Calculated properties

| crystal | space group | system | method | remark | formation energy [eV/atom] | experimental value |
|---|---|---|---|---|---|---|
| Sc2LuAlO6 | P-6m2 | - | DFT (PBEsol) | - | -3.35 | - |
| α-gallium sesquioxide | - | - | RPBE | doubtful: it includes the strain energy of another functional's geometry | -1.59 | Ga2O3 (C2/m): formation enthalpy -259.9 kcal/mol (298 K) |
| CsVO3 | Pbcm | - | PBE+U | - | -2.43 | - |
| Cu1 La1 Zn1 | Imm2, orthorhombic | - | PET-OMat-S (machine-learned potential) | - | -0.30 | - |
| collapsed tetragonal LaFe2As2 | I4/mmm | - | LAK | doubtful: it includes the strain energy of another functional's geometry | -0.24 | - |
| Mo1 S4 Sn1 | P-6m2, hexagonal | - | DFT (PBE) | doubtful: it includes the strain energy of another functional's geometry | -0.38 | - |
| Ba1 Fe2 La1 O6 | Fm-3m, cubic | in the ferromagnetic phase | optB88-vdW | doubtful: it includes the strain energy of another functional's geometry | -2.58 | - |
| VGe2As | R3m | - | rev-vdW-DF2 | - | 0.10 | - |
| HfSiC2 | P-4m2 | - | RPBE | - | -0.02 | - |
| Cu1 K1 Li2 O2 | I4mm, tetragonal | - | DFT (PBEsol) | - | -1.34 | - |
| In4SeS | P3m1 | - | PET-OMAD-S (machine-learned potential) | doubtful: it includes the strain energy of another functional's geometry | -0.29 | - |
| Se2 Te3 Zn5 | Cm, monoclinic | - | DFT (PBE) | - | -0.55 | - |
| C1 Ge1 O8 Si1 Sn1 | Imm2, orthorhombic | - | r2SCAN meta-GGA | - | -1.67 | - |
| carborundum | P-6m2, hexagonal | - | PBE+D4 | - | 0.94 | SiC (phase not stated): formation enthalpy -67 kJ/mol (298 K) |
| N1 S1 Ta1 | P21/c, monoclinic | - | DFT (PBEsol) | - | -0.99 | - |
| Ga1 Si1 | I-4m2, tetragonal | - | DFT (PBE) | - | 0.27 | - |
| W2Ru2GeSi7 | Pm | - | MACE-MPA-0 (machine-learned potential) | - | -0.27 | - |
| Ge1 Sc2 Se2 Te2 | I-4m2, tetragonal | - | SevenNet-l3i5 (machine-learned potential) | - | -0.97 | - |
| Co3 Mo5 Pt2 | P4/mmm, tetragonal | - | DFT (PBE) | - | -0.10 | - |
| TaRuCN | P-6 | - | SCAN | doubtful: it includes the strain energy of another functional's geometry | 0.08 | - |
| S3 Se1 Sn2 | Cm, monoclinic | ordered Cm structure with 38% unlike-atom pairs | MACE-MPA-0 (machine-learned potential) | doubtful: it includes the strain energy of another functional's geometry | -0.36 | - |
| C1 N1 Nb1 Zr1 | P4/mmm, tetragonal | ordered P4/mmm structure with 33% unlike-atom pairs | r²SCAN+D3(BJ)-ATM | - | -1.24 | - |
| Co2 In3 Ni1 | P-3m1, trigonal | - | DFT (PBE) | - | 0.07 | - |
| Bi1 Na1 O6 Sn2 | P4mm, tetragonal | - | MACE-MPA-0 (machine-learned potential) | - | -1.63 | - |
| WReO6 | P4/mmm | - | DFT (PBE) | doubtful | -1.86 | - |
| Ba1 O6 Ru2 Sr1 | P4/mmm, tetragonal | - | optB86b-vdW | doubtful: it includes the strain energy of another functional's geometry | -2.01 | - |
| Ag2 Ce1 Se4 Y1 | C2/m, monoclinic | - | MACE-MPA-0 (machine-learned potential) | - | -1.15 | - |
| N3 Ti1 W2 | I4/mmm, tetragonal | - | r2SCAN meta-GGA | - | -0.58 | - |
| Ge3 Hf1 Si3 W2 | I4mm, tetragonal | - | DFT (PBEsol) | - | -0.28 | - |
| Al1 In5 N2 Sb4 | P3m1, trigonal | - | DFT (PBEsol) | - | 0.15 | - |
| lithium cesium chromate | F-43m, cubic | - | r2SCAN meta-GGA | - | -2.17 | - |
| Sc4YN5 | C2/m | - | SevenNet-l3i5+D3(BJ) (machine-learned potential) | - | -2.04 | - |